Within r²SCAN, the (1 0 0) face of tetragonal TiFe2Co5 (I4/mmm, #139) (5.8 Å thick film) (remark: doubtful) is found to have a magnetic moment per atom of 1.67 Bohr magnetons per atom.
Within PBEsol+U+SOC, the (0 0 1) face of cubic LaFeF6 (Fm-3m, #225) (4.3 Å thick film) is found to have a magnetic moment per atom of 0.62 Bohr magnetons per atom.
Within r²SCAN, the (1 1 0) face of tetragonal Y2CoAl (P4/mmm, #123) (9.6 Å thick film) is found to have a magnetic moment per atom of 0.13 Bohr magnetons per atom.
The (10-10) face of trigonal Sn2NiF6 (P-3, #147) (10.1 Å thick film) was studied in HSE06, where its magnetic moment per atom equals 0.22 Bohr magnetons per atom.